Computed values

HSE06 ΔSCF on r²SCAN geometries run on ZB InP, Be–O complex (Be_In–O_P), charge 0, atom: O with 3 In at 2.18 Å, part of the defect (remark: such values missed their lab check; one k-point can split like atoms by about 0.3 eV) finished: core-level O 1s binding-energy shift (relative to O on P's site at charge +1) = -0.81 eV
r²SCAN ΔSCF run on a-In-Ga-O (cation ratio In:Ga = 1:5), O atom (neighbours Ga at 1.87 Å (which has 4 O), Ga at 1.90 Å (5 O), Ga at 2.15 Å (3 O); 3.08 Å from the defect) at an O vacancy holding one H (charge -1; as H on metal; the missing O was bonded to 3 Ga; nearest metals Ga at 1.8 Å, Ga at 1.8 Å, Ga at 2.0 Å, Ga at 3.3 Å and Ga at 3.6 Å) (remark: not checked against measurements; a learned potential made the glass; metals trap two of the electrons, and in HSE06 such forms are almost never as stable as charge +1; without the cell's charged background, about 0.2 eV higher per unit of positive charge) finished: core-level O 1s binding-energy shift (relative to its element's mean in the defect-free film) = -0.13 eV